bare monoclinic-phase HfO$_{2}$ ($\bar{1}$11) substrate, C atom (bonded to 3 H and C; one of 6 alike) of intact adsorbed SiH2(NHtBu)2, surface coverage 0.76 nm⁻² by HSE06 ΔSCF on r²SCAN+rVV10 geometries (remark: its lab check passed, but had no case like this; at best metastable, as a reacted form is lower) -> core-level C 1s binding energy (from the vacuum level of the adsorbate-free surface, calibrated to one measured line) 289.98 eV
HCl-assisted oxidation of Si(OSiH$_{3}$)$_{2}$(SiH$_{3}$)-H at its Si-H bond by H$_{2}$O$_{2}$ in aqueous solution (Si native oxide cluster model), 3 extra explicit H2O, preassociated etchant at 1 mol/L, concerted oxidation by ωB97M-V/SMD//B3LYP-D4 (remark: this method missed its lab check) -> electronic energy of the reactant complex relative to the separated reactants -30.4 kJ/mol, electronic energy of the transition state relative to the separated reactants (Si-O forms, H-O forms, Si-H breaks, O-O breaks and 2 H transfers) 68.7 kJ/mol, electronic energy of the product complex relative to the separated reactants -504.3 kJ/mol
gas-phase SnCl$_{2}$···SiH(CH$_{3}$)$_{3}$ adduct formed prior to ligand exchange to SnHCl and SiCl(CH$_{3}$)$_{3}$, spin-zero state by r²SCAN-D4//ωB97X-D3(BJ) (remark: not checked against measurements) -> enthalpy at 298 K relative to the separated reactants -39.1 kJ/mol
H_i near the a-Al$_{2}$O$_{3}$/a-Si$_{3}$N$_{4}$ interface, 2.4 Å inside a-Si$_{3}$N$_{4}$ from interface 2, coordinated by 1 N (q = +1) or 1 Si (q = -1) by HISS (remark: one site in one model; a metastable level in HSE06; not converged with the cell's size; its depth differs with its charge; the same calculation in HSE06 missed its lab check) -> transition level above valence band of amorphous Si3N4 (+1/0) 4.99 eV